Simulation summary

We ran optB88-vdW//rev-vdW-DF2 on CN/CoSi(100), Co/Si-terminated surface (1.17 nm² of surface per periodic cell) (remark: not checked against measurements; the surface itself rearranges; at best metastable in rev-vdW-DF2; may be far too high, as forms that rebuild the surface were set aside) and found that its adlayer energy of formation normalized per adsorbate, 11.9 adsorbates per nm², reference gases CH4, NH3 and H2 is 2.93 eV. When NH2/CoAl(110), Al/Co-terminated surface (0.91 nm² of surface per periodic cell) is calculated with r²SCAN+rVV10//rev-vdW-DF2 (remark: not checked against measurements; the slab's lower magnetic state isn't used), the average formation energy per adsorbate at a coverage of 1.1 nm⁻², relative to gas-phase NH3 and H2 is -0.73 eV, the average formation energy per adsorbate at a coverage of 4.4 nm⁻², relative to gas-phase NH3 and H2 is -0.68 eV, the average formation energy per adsorbate at a coverage of 8.8 nm⁻², relative to gas-phase NH3 and H2 is -0.60 eV and the average formation energy per adsorbate at a coverage of 13.2 nm⁻², relative to gas-phase NH3 and H2 is -0.22 eV. When a layer of N adatoms on the Si-terminated TiSi(210) surface (b < c < a setting) (0.97 nm² of surface per periodic cell) is calculated with RPBE//rev-vdW-DF2 (remark: not checked against measurements; the surface itself rearranges), the mean reaction energy per adsorbate for forming the adlayer from N2(g), at 10.3 nm⁻² is -0.51 eV. When CHC adsorbed on Ir(211) (1.09 nm² of surface per periodic cell) is calculated with r²SCAN+rVV10//rev-vdW-DF2 (remark: at best metastable in rev-vdW-DF2), the average formation energy per adsorbate at a coverage of 10.1 nm⁻², relative to gas-phase CH4 and H2 is 3.12 eV.